r2SCAN gives tetragonal Ni₂TbGe₂ (space group I4/mmm) an average Bader charge of Tb of 1.64 e, an average Bader charge of Ni of -0.35 e and an average Bader charge of Ge of -0.47 e.
r2SCAN predicts that monoclinic Sc₆SbS₅ (space group C2/m) has an E_f of -1.89 eV per atom.